Computed values

Task: estimate the r²SCAN+rVV10 result for Ta2Se3(10-1) deposited on Pr2O2Se(0001).
Answer: shortest distance across the interface 1.93 Å and interfacial dipole 1.53 eV

Q: What does r²SCAN+rVV10 give for Co2MnGa(100) deposited on CaSe(100)?
A: The shortest distance across the interface is 2.53 Å and the interfacial dipole is 1.33 eV.

Task: estimate the r²SCAN+rVV10 result for TiIr3(110) deposited on CuGaSe2(110).
Answer: shortest distance across the interface 2.37 Å and interfacial dipole 0.0316 eV

Q: What does r²SCAN+rVV10 give for Ag(111) deposited on CaO2H2(0001)?
A: The shortest distance across the interface is 2.32 Å and the interfacial dipole is 1.07 eV.

Q: What does r²SCAN+rVV10 give for Mo2C(010) deposited on triclinic HfZrO4(101) [baddeleyite (-101)]?
A: The shortest distance across the interface is 2.00 Å and the interfacial dipole is 1.27 eV.

Task: estimate the r²SCAN+rVV10 result for CoAl(100) deposited on 4H SiC(10-10).
Answer: shortest distance across the interface 1.87 Å and interfacial dipole -1.07 eV

Task: estimate the r²SCAN+rVV10 result for LaSb(100) deposited on CdTe(100).
Answer: shortest distance across the interface 3.12 Å and interfacial dipole -0.837 eV

Q: What does r²SCAN+rVV10 give for Al(111) deposited on Ba5Ta4O15(0001), coincidence cell 2?
A: The shortest distance across the interface is 1.81 Å and the interfacial dipole is 1.78 eV.

Task: estimate the r²SCAN+rVV10 result for ZnTe(100) deposited on ZnGa2O4(100), coincidence cell 2.
Answer: shortest distance across the interface 1.96 Å and interfacial dipole 0.534 eV

Q: What does r²SCAN+rVV10 give for I4/mcm Mo5Si3(110) on R3m GeTe(11-20), fit 2?
A: The shortest distance across the interface is 2.34 Å and the interfacial dipole is 0.0582 eV.

Task: estimate the r²SCAN+rVV10 result for Ag(111) deposited on Zn2V2O7(110).
Answer: shortest distance across the interface 2.38 Å and interfacial dipole -0.641 eV

Q: What does r²SCAN+rVV10 give for TiGa3(001) deposited on Ba2SnO4(001)?
A: The shortest distance across the interface is 1.80 Å and the interfacial dipole is 3.29 eV.

Task: estimate the r²SCAN+rVV10 result for cubic TaN(100) deposited on WS2(0001).
Answer: shortest distance across the interface 2.71 Å and interfacial dipole -1.24 eV

Q: What does r²SCAN+rVV10 give for Rh(100) deposited on ZnGa2O4(100)?
A: The shortest distance across the interface is 1.99 Å.

Q: What does r²SCAN+rVV10 give for Fm-3m Pt(110) on R-3m B6As(01-12)?
A: The shortest distance across the interface is 2.06 Å and the interfacial dipole is 0.326 eV.

Q: What does r²SCAN+rVV10 give for R3m RbIO3(11-20) on F-43m SiC(100), fit 2?
A: The shortest distance across the interface is 1.21 Å.

Task: estimate the r²SCAN+rVV10 result for In(001) deposited on NiSi3P4(100).
Answer: shortest distance across the interface 2.58 Å and interfacial dipole -0.888 eV

Q: What does r²SCAN+rVV10 give for Fm-3m Ag(110) on P21/c As2Se3(010), fit 2?
A: The shortest distance across the interface is 2.59 Å and the interfacial dipole is -0.227 eV.

Task: estimate the r²SCAN+rVV10 result for Cr2O3(01-12) deposited on trigonal SiO2(10-10).
Answer: shortest distance across the interface 1.66 Å

Q: What does r²SCAN+rVV10 give for NbB2(0001) deposited on SrTiO3(100)?
A: The shortest distance across the interface is 2.16 Å and the interfacial dipole is 0.623 eV.

Q: What does r²SCAN+rVV10 give for Ta2Se(001) deposited on ZnO(10-10)?
A: The shortest distance across the interface is 3.08 Å and the interfacial dipole is -0.883 eV.

Q: What does r²SCAN+rVV10 give for Cu(110) deposited on Tm2O3(110)?
A: The shortest distance across the interface is 1.92 Å and the interfacial dipole is 2.07 eV.

Q: What does r²SCAN+rVV10 give for ScAl3(111) deposited on Bi2GeTe4(0001)?
A: The shortest distance across the interface is 2.85 Å and the interfacial dipole is 0.0330 eV.

Task: estimate the r²SCAN+rVV10 result for Fm-3m TiN(100) on Pnma InSbS3(001).
Answer: shortest distance across the interface 2.50 Å and interfacial dipole -1.64 eV